Calculated properties

Calculations on tetragonal HfNbN (hafnium niobium nitride) in P4/nmm with optB86b-vdW yield a DOS within ~0.2 eV of E_F of 0.526 states/eV per atom.
With WC, we obtain for cubic Hf2Cu6C (hafnium copper carbide) in Fm-3m a DOS within ~0.2 eV of E_F of 0.816 states/eV per atom.
With rSCAN, we obtain for orthorhombic Al-Ag compound AlAg in Pmma a DOS within ~0.2 eV of E_F of 0.166 states/eV per atom.
With DFT-LDA, we obtain for hexagonal Mg-Y-Pt-Cu compound Mg3Y3PtCu2 in P-62m (at p = 4 GPa) a DOS within ~0.2 eV of E_F of 0.952 states/eV per atom.
With hybrid DFT (HSE06), we obtain for tetragonal Au-Pb compound Au4Pb in I4/m (remark: doubtful: it relaxed to a cell whose proportions differ from the given one's by over 8%) a DOS within ~0.2 eV of E_F of 0.277 states/eV per atom, an elastic modulus C11 of 110.4 GPa, an elastic modulus C12 of 74.99 GPa, an elastic modulus C13 of 103.8 GPa, an elastic modulus C33 of 105.0 GPa and an elastic modulus C44 of 47.51 GPa.
Calculations on cubic Ti-Ru-Rh-Tl compound TiRuRhTl in F-43m (in the TiRuRhAl lattice) with hybrid DFT (HSE06) yield a DOS within ~0.2 eV of E_F of 0.081 states/eV per atom.
Calculations on ZrNbSiGe in Pmmm (+1% biaxial strain in the (100) plane) with optB88-vdW yield a DOS within ~0.2 eV of E_F of 0.581 states/eV per atom and an average Fermi velocity of 5.230 10⁵ m/s.
Calculations on monoclinic Mg2Ni2Si3 (magnesium nickel silicide) in C2/m (at p = 2 GPa) with WC yield a DOS within ~0.2 eV of E_F of 0.291 states/eV per atom.